DFT results

clean Mo(110) surface, surface Mo atom (bonded to H and 10 Mo, and to C of the adsorbate; level with the adsorbate-free surface's top heavy atom; one of 2 alike) beside intact adsorbed MgCp2, coverage 0.89 per nm²; PBEsol ΔSCF on r2SCAN+rVV10 geometries (remark: its lab check passed, but had no case like this; partly dissociated, with a bond stretched by over 18%); Mo 3d5/2 binding energy (referenced to the Fermi level, calibrated to one measured line): 227.64 eV; Mo 3d5/2 chemical shift referenced to the substrate's own Mo 3d5/2 line: -0.26 eV